Computed values

We ran r²SCAN on SrCu₂GeSe₄ (P3₁21) and found that its mean atomic volume is 24.1 A^3/atom. When K₄Na₁₄Ba₉O₁₈ (P-3m1) is calculated with r²SCAN+rVV10, the mean atomic volume is 17.6 A^3/atom.